With DFT (PBEsol), we obtain for Sn₂Ge₃ (space group R3̄m, #166) a ΔEf of 0.1 eV atom⁻¹.
Calculations on HfCs₂F₆ (space group P3̄m1, #164) with HSE06 hybrid DFT (remark: doubtful: it includes the strain energy of another functional's geometry) yield a ΔEf of -3.6 eV atom⁻¹.
Calculations on AlAgTeSe (space group I2₁2₁2₁, #24) with DFT (PBEsol) yield a ΔEf of -0.4 eV atom⁻¹.
With MACE-MPA-0 (machine-learned potential), we obtain for Mg₂GeS₄ (space group I4̄2m, #121) a ΔEf of -1.0 eV atom⁻¹.
Calculations on B3AlP2As2 (space group R3m) with HSE06 hybrid DFT (remark: doubtful: it includes the strain energy of another functional's geometry) yield a ΔEf of -0.1 eV atom⁻¹.
With r²SCAN+SOC, we obtain for Sn₅C₃Si₂ (space group Cm, #8) (remark: doubtful: it includes the strain energy of another functional's geometry) a ΔEf of 0.6 eV atom⁻¹.
With mBEEF, we obtain for Ti₃Sc (space group Cmcm, #63) (remark: doubtful: it includes the strain energy of another functional's geometry) a ΔEf of 0.1 eV atom⁻¹.
Calculations on BaF₂ (space group P6̄2m, #189) with HSE06 hybrid DFT (remark: doubtful: it includes the strain energy of another functional's geometry) yield a ΔEf of -4.0 eV atom⁻¹. In the lab, BaF2 (Fm-3m) shows a formation enthalpy of -287.9 kcal/mol (298 K).
With SCAN+rVV10, we obtain for SnHfSe₂Te₂ (space group P3̄m1, #164) a ΔEf of -0.7 eV atom⁻¹.
With DFT-LDA, we obtain for Al₅P₂As₂Sb (space group Imm2, #44) a ΔEf of -0.4 eV atom⁻¹.
Calculations on In₂Zr₂Sc₄ON (space group I4/mmm, #139) with MS-PBEl yield a ΔEf of -1.2 eV atom⁻¹.
Calculations on Ti6IrPd (space group I4/mmm) with HSE06 hybrid DFT yield a ΔEf of -0.4 eV atom⁻¹.
Calculations on Pb₃GeO₄ (space group I4mm, #107) with HSE06 hybrid DFT yield a ΔEf of -1.0 eV atom⁻¹.
With r2SCAN meta-GGA, we obtain for ZnFeLa₂O₆ (space group R3̄, #148) (remark: doubtful) a ΔEf of -2.7 eV atom⁻¹.
With DFT (PBEsol), we obtain for PbMn₅ (space group Cmmm, #65) a ΔEf of 0.3 eV atom⁻¹.
With HSE06 hybrid DFT, we obtain for Mo₃N₂ (space group R3̄c, #167) a ΔEf of -0.3 eV atom⁻¹.
Calculations on Cu₄BaP₂ (space group R3̄m, #166) with DFT (PBEsol) yield a ΔEf of -0.4 eV atom⁻¹.
With OFR2, we obtain for TaFePbSrO₆ (space group F4̄3m, #216) (remark: not the ground state) a ΔEf of -2.3 eV atom⁻¹.
Calculations on MgCaSrP₂ (space group Cmc2₁, #36) with DFT-LDA yield a ΔEf of -1.1 eV atom⁻¹.
With HSE06 hybrid DFT, we obtain for LuY3Ag2 (space group P4/mmm) (remark: doubtful: it includes the strain energy of another functional's geometry) a ΔEf of -0.2 eV atom⁻¹.
With PET-OMat-S (machine-learned potential), we obtain for ZrCo2Zn (space group Fm-3m) a ΔEf of -0.3 eV atom⁻¹.
Calculations on Sn2Si3 (space group C2/m) with HSE06 hybrid DFT yield a ΔEf of 0.1 eV atom⁻¹.
Calculations on Sn₂PtSe₆ (space group R3̄, #148) with mBEEF (remark: doubtful: it includes the strain energy of another functional's geometry) yield a ΔEf of -0.3 eV atom⁻¹.
With r2SCAN meta-GGA, we obtain for Zn₅BeS₆ (space group P3m1, #156) a ΔEf of -1.0 eV atom⁻¹.
Calculations on Zn2Si2Sb3As (space group C2) with DFT-LDA yield a ΔEf of 0.0 eV atom⁻¹.
Calculations on Lu₃As₂Bi (space group P3̄m1, #164) with rMS-RPBEl (remark: doubtful: it includes the strain energy of another functional's geometry) yield a ΔEf of -1.2 eV atom⁻¹.
Calculations on GaZnPt (space group P6̄2m, #189) with HSE06 hybrid DFT (remark: doubtful: it includes the strain energy of another functional's geometry) yield a ΔEf of -0.6 eV atom⁻¹.
Calculations on Ca2AlO4 (space group I4/mmm) with RPA@r²SCAN yield a ΔEf of -3.0 eV atom⁻¹.
With HSE06 hybrid DFT, we obtain for Sn₃CdO₄ (space group Amm2, #38) (remark: doubtful: it includes the strain energy of another functional's geometry) a ΔEf of -1.1 eV atom⁻¹.
Calculations on SrCo2GeP (space group I4mm) with BLYP (remark: doubtful: it includes the strain energy of another functional's geometry) yield a ΔEf of -0.6 eV atom⁻¹.
Calculations on WNb₂B₆ (space group R3̄m, #166) with r2SCAN meta-GGA yield a ΔEf of -0.5 eV atom⁻¹.
With AM05, we obtain for Ba2YO3F (space group P4/nmm) (remark: doubtful: it includes the strain energy of another functional's geometry) a ΔEf of -3.3 eV atom⁻¹.